Computed values

crystal & space group & case & theory & remark & result \\
\hline
high-temperature barium metasilicate & - & - & a photodiode's simulation (drift-diffusion, with HSE06's gap and AMSET on r2SCAN's bands) & for evenly absorbed light, since the calculation absorbs none & PD bandwidth 0.05 GHz; photodiode saturation current density 15.4 A/cm² \\
Magnéli phase W10O29 & - & - & r2SCAN+U & - & computed electronic band gap 0.00 eV \\
PrNi2As2 (101) & P4/nmm & ISPIN = 1 & r²SCAN & - & surface energy σ 1.12 J/m2 \\
MgBeTe2 & I-42d & temperature: 300, mass of: Mg, mass: 112.4 & Boltzmann equation in r2SCAN+rVV10, with Mg's mass set to 112.4 & - & orientation-averaged phonon thermal conductivity at 300 K from the Boltzmann transport equation using r²SCAN and a modified mass for one element 7.34 W/(m·K); lattice thermal conductivity along the most conductive direction at 300 K (BTE, r2SCAN, atomic mass of one element changed) 7.76 W/(m·K); r2SCAN BTE phonon thermal conductivity κph in the direction of poorest heat conduction at 300 K, with one element assigned a different mass 6.49 W/(m·K); κ_lat anisotropy ratio (max/min) at 300 K from the r2SCAN phonon BTE with mass substitution on a single element 1.19; isotopically pure average lattice thermal conductivity at 300 K (r2SCAN, BTE, one element's mass changed) 7.70 W/(m·K); r²SCAN BTE mode-averaged phonon linewidth normalized by frequency at 300 K with mass substitution on one element 0.67 % \\
δ-Pd2Al3 & P-3m1 & - & r²SCAN & - & G 74 GPa; Young's modulus E 189 GPa \\
Ca2LaAgF8 & I4/mmm & - & r2SCAN+rVV10 & - & lowest optical phonon frequency at Γ 96 cm^-1; max. Gamma-point phonon frequency (incl. LO/TO splitting) 449 cm^-1 \\
BaPd5 & P6/mmm & - & r²SCAN & - & G 42 GPa; Young's modulus E 112 GPa \\
chalcopyrite MgSnP2 & - & - & r2SCAN+rVV10 & - & ρ 3.43 g/cm3; E_hull (compound itself excluded from the hull) -4 meV atom⁻¹; cohesive energy (E_coh) 3.50 eV per atom \\
AlGeSe3 & P-31m & - & r2SCAN+rVV10 & - & ΔHf -0.62 eV per atom \\
Sc4In2O9 (01-11) & P-3c1 & - & r²SCAN & - & surface energy σ 1.62 J/m2 \\
CdSc8S4 & I4/m & - & isotropic Eliashberg theory in r2SCAN & - & isotropic Eliashberg Tc 0.3 K \\
PbCu3Mg3Cd2V6O24 & P1 & - & r2SCAN+U & - & bulk modulus K 97 GPa \\
TmCu3S3 & R-3 & - & HSE06 & - & cell volume per atom 17.5 Å3/atom \\
Sc2SnSe & R-3m & - & r²SCAN & - & ρ 5.19 g/cm3; E_hull (compound itself excluded from the hull) 69 meV atom⁻¹; cohesive energy (E_coh) 4.68 eV per atom; Fermi-level density of states 0.33 per eV per atom \\
Y2NS & R-3m & temperature: 300, mass of: S, mass: 89.0 & Boltzmann equation in the hybrid HSE06, with S's mass set to 89 & without scattering by electrons; metallic, and in good metals electrons carry most of the heat; the lattice part leaves out scattering by electrons, so may be too high & average κL at 300 K (HSE06 BTE, one element's mass modified) 17.88 W/(m·K); phonon thermal conductivity κph in the best heat-conducting direction at 300 K from HSE06 Boltzmann transport, with the mass of one atomic species altered 22.29 W/(m·K); HSE06 Boltzmann-transport lattice thermal conductivity κl along the poorest-conducting direction at 300 K after mass substitution on one element 15.68 W/(m·K); κL,max/κL,min at 300 K (HSE06 phonon BTE, mass of one element altered) 1.42; directionally averaged lattice thermal conductivity of the isotopically pure crystal at 300 K from the Boltzmann transport equation using HSE06, with an altered atomic mass for one element 18.17 W/(m·K); a-axis lattice thermal conductivity at 300 K (BTE, HSE06, atomic mass of one element modified) 15.68 W/(m·K) \\
K2S5 & P212121 & - & a fit to the RPA's screening (on r2SCAN's bands) & - & range-separation parameter μ 1.23 Å⁻¹ \\
Th3OsTe2 (100) & Pnma & - & r²SCAN & - & work function 3.24 eV \\
Cs2LiTaTe4 & Fddd & - & HSE06 & - & computed minimum direct energy gap 2.08 eV \\
PrP5 (praseodymium pentaphosphide) & P2_1/m & - & r²SCAN & 4f moments left out & net magnetic moment μ 0.00 μB per atom \\
Ga4GeSb2Se & I-42m & temperature: 300, mass of: Sb, mass: 75.0 & Boltzmann equation in r2SCAN+rVV10, with Sb's mass set to 75 & - & wave-like tunneling fraction of the lattice thermal conductivity at 300 K from the Boltzmann transport equation in r2SCAN with the mass of one element altered 2.00 %; 4-phonon to total scattering rate ratio τ_4ph⁻¹/τ_tot⁻¹ for heat-carrying modes with one element's mass rescaled (phonon BTE, r2SCAN, 300 K) 11.0 %; phonon MFP at 50% κL accumulation at 300 K from the r2SCAN BTE with the atomic mass of one element modified 109.3 nm; r2SCAN phonon thermal conductivity in the a direction at 300 K from Boltzmann transport theory with one element's mass artificially altered 10.07 W/(m·K); κl,b (300 K, BTE, r2SCAN, mass substitution on one element) 10.07 W/(m·K); phonon thermal conductivity in the c direction at 300 K from the BTE with r2SCAN force constants and one element assigned a different mass 10.31 W/(m·K) \\
NaCu3Al9 & C2/m & - & r²SCAN & - & mean Al 2p3/2 core-level shift due to screening -0.01 eV \\
ZrNbN & P4/nmm & - & r²SCAN & - & cell volume per atom 14.5 Å3/atom \\
Tl2Ag2GeTe4 & P2/c & - & r2SCAN+rVV10 & - & bulk modulus K 34 GPa \\
Cu6InO8 & Fm-3m & - & r²SCAN & - & bulk modulus K 150 GPa \\